Crystal; Symmetry; Method; Volume per atom [Å^3/atom]
Na3YI6; C2, #5; r²SCAN+rVV10; 37
Hf2MoIr; P4/mmm, #123; r2SCAN meta-GGA; 18
NaTlTiF6; P312; r2SCAN meta-GGA; 18
C18H10F4N2O5Zn; P-1, #2; r²SCAN+rVV10; 10